Computed values

compound & symmetry & system & method & result \\
\hline
tetragonal intermetallic PtAuAgZn & P4mm, #99 & Fe_Pt center, 1 in every 8 substituted & HSE & energy of substitution 0.75 eV \\
monoclinic PbMgAsO4F & C2/c, #15 & - & HSE & average volume per atom 13.4 A^3/atom \\